Calculated properties

dissociative electron ionisation of an isolated Ta(CF3)Cl4 molecule into TaCl4⁺, neutral CF3 and 2 outgoing electrons | r2SCAN-D4//ωB97X-D3(BJ) (remark: not checked against measurements) | thermodynamic energy threshold E_thr at 0 K: 9.13 eV